First-principles data

Q: What does PET-OMAD-S (machine-learned potential) give for BaSrSi4 in I-4m2 (+1.5% biaxial strain in the (001) plane, other dimensions held)?
A: The strain energy Es is 3.366 meV/atom and the average in-plane stress (tensile positive) is 1.467 GPa.

Task: estimate the PBEsol result for Sn7Si5 in P3m1, No. 156 (uniaxial [11-20] strain of +1.2%).
Answer: strain energy Es 0.713 meV/atom and uniaxial tensile stress (negative in compression) 0.667 GPa

Q: What does PET-OMat-S (machine-learned potential) give for Cu2AlGaO4 in Imm2, No. 44 ((001) in-plane biaxial strain of -1%)?
A: The strain energy Es is 2.687 meV/atom and the average in-plane stress (tensile positive) is -4.108 GPa.

Q: What does PET-OMAD-S (machine-learned potential) give for Ni3Au2Cd3 in Pmmm (-0.8% biaxial strain in the (001) plane)?
A: The strain energy Es is 0.985 meV/atom and the average in-plane stress (tensile positive) is -1.359 GPa.

Q: What does PET-MAD-S 1.6 (machine-learned potential) give for Y2Se2HI in Pmm2, No. 25 ((010) in-plane biaxial strain of +1.5%)?
A: The strain energy Es is 2.946 meV/atom and the average in-plane stress (tensile positive) is 1.219 GPa.

Task: estimate the r²SCAN+D3(BJ)-ATM result for a sheet of GaSe (+3% uniaxial strain in its plane, at right angles to a shortest lattice vector, other dimensions held).
Answer: strain energy Es 6.828 meV/atom and 2D uniaxial stress σ (positive in tension) 2.322 N/m

Task: estimate the MACE-MPA-0 (machine-learned potential) result for Ni3SO6 in R3, No. 146 ((0001) in-plane biaxial strain of -0.75%) (remark: not the ground state).
Answer: strain energy Es 1.527 meV/atom and average in-plane stress (tensile positive) -3.482 GPa

Q: What does SevenNet-l3i5 (machine-learned potential) give for Ta2Co in I4/mcm (+2% biaxial strain in the (001) plane)?
A: The strain energy Es is 10.52 meV/atom and the average in-plane stress (tensile positive) is 5.373 GPa.

Q: What does PBE give for indium(III) antimonide-I ((111) in-plane biaxial strain of -2%)?
A: The strain energy Es is 7.472 meV/atom and the average in-plane stress (tensile positive) is -1.702 GPa.

Task: estimate the PET-MAD-S 1.6 (machine-learned potential) result for PbFCl-type SrFCl ((001) in-plane biaxial strain of +1.2%).
Answer: strain energy Es 1.285 meV/atom and average in-plane stress (tensile positive) 0.843 GPa

Task: estimate the PET-OMat-S (machine-learned potential) result for HfWO5 in Pmn21, No. 31 ((010) in-plane biaxial strain of -0.5%).
Answer: strain energy Es 0.798 meV/atom and average in-plane stress (tensile positive) -1.815 GPa

Task: estimate the PET-OMAD-S (machine-learned potential) result for m-Ni4B3 ((100) in-plane biaxial strain of +1.5%).
Answer: strain energy Es 3.705 meV/atom and average in-plane stress (tensile positive) 4.646 GPa

Task: estimate the rev-vdW-DF2 result for CuSb4AlTe8 in C2/m, No. 12 (uniaxial [010] strain of -2%).
Answer: strain energy Es 1.798 meV/atom and uniaxial tensile stress (negative in compression) -1.040 GPa

Task: estimate the r²SCAN result for nitratine (NaNO3) in R-3c (+1% uniaxial strain along [11-20], other dimensions held).
Answer: strain energy Es 0.061 meV/atom and uniaxial tensile stress (negative in compression) 0.644 GPa

Q: What does PBEsol give for titania-II in Pbcn, No. 60 ((010) in-plane biaxial strain of -2.4%)?
A: The strain energy Es is 13.75 meV/atom and the average in-plane stress (tensile positive) is -8.747 GPa.

Q: What does MACE-MPA-0 (machine-learned potential) give for KHg in P-1, No. 2 ((001) in-plane biaxial strain of -1.5%)?
A: The strain energy Es is 0.887 meV/atom and the average in-plane stress (tensile positive) is -0.242 GPa.

Q: What does PET-OMAD-S (machine-learned potential) give for ordered Ga0.5Al0.5Sb in R3m, No. 160 ((0001) in-plane biaxial strain of -2.4%)?
A: The strain energy Es is 11.74 meV/atom and the average in-plane stress (tensile positive) is -2.800 GPa.

Task: estimate the PET-OMAD-S+D3(BJ) (machine-learned potential) result for ordered Mg0.5Zn0.5Se in P3m1, No. 156 ((0001) in-plane biaxial strain of -1.6%).
Answer: strain energy Es 3.761 meV/atom and average in-plane stress (tensile positive) -1.648 GPa

Q: What does PET-OMat-S (machine-learned potential) give for TiSiC2 in P3m1, No. 156 ((0001) in-plane biaxial strain of +2%)?
A: The strain energy Es is 8.245 meV/atom and the average in-plane stress (tensile positive) is 5.431 GPa.

Task: estimate the r²SCAN result for CdHgSeTe in P3m1, No. 156 (shear strain of +4.5% between the [0001] and [11-20] directions).
Answer: strain energy Es 2.274 meV/atom and tangential stress 0.496 GPa

Q: What does PBE give for wurtzite GaSb in P63mc (-1% uniaxial strain along [0001])?
A: The strain energy Es is 0.952 meV/atom and the uniaxial tensile stress (negative in compression) is -0.902 GPa.

Q: What does PBE give for Ba2ZrTiO6 in P4/mmm (+1.2% uniaxial strain along [110])?
A: The strain energy Es is 1.448 meV/atom and the uniaxial tensile stress (negative in compression) is 2.836 GPa.

Task: estimate the MACE-MPA-0+D3(BJ) (machine-learned potential) result for Bi5Sb3Se12 in Pm, No. 6 (shear strain of +3.6% between the [100] and [010] directions).
Answer: strain energy Es 2.741 meV/atom and tangential stress 0.877 GPa

Task: estimate the PET-OMAD-S (machine-learned potential) result for Hf3Zr2TiN6 in C2/m, No. 12 (under uniaxial strain of +3.6% in the [001] direction, other dimensions fixed).
Answer: strain energy Es 18.29 meV/atom and uniaxial tensile stress (negative in compression) 13.87 GPa